PBEsol run on tetragonal TaSbO₅ [No. 107], at 5 GPa (remark: doubtful) finished: hole conductivity effective mass (directional harmonic mean) = 1.430 mₑ
r2SCAN run on NiSi2 [Fm-3m], +3% biaxial strain in the (111) plane (remark: doubtful) finished: E_strain = 21.58 meV/atom
PBE+D3(BJ) run on Cu2GeSe3 [Cc] finished: total energy with respect to the Imm2-ordered phase = 1.978 meV/atom
PBEsol+SOC run on wurtzite AlN finished: calculated minimum direct energy gap = 4.171 eV; vs experiment: band gap 6.2 eV (wurtzite, 300 K, direct)
PBE+D3(BJ) run on hexagonal VNbSe₄ [No. 187] finished: D(E) averaged from about 0.2 eV below to about 0.2 eV above EF = 0.591 states/eV per atom, spin polarisation in the vicinity of the Fermi level = -18.36 %, largest on-site spin moment = 0.923 μB
PBEsol run on orthorhombic CsCu₂I₃ [No. 63] (remark: without LO-TO splitting) finished: highest optical phonon frequency at Γ = 158 cm⁻¹
LDA run on orthorhombic CuSiO₃ [No. 31] finished: D(E) averaged from about 0.2 eV below to about 0.2 eV above EF = 0.335 states/eV per atom
HSE06@PBE run on hexagonal SnZnSSe [No. 187], at 2 GPa finished: calculated bandgap = 1.22 eV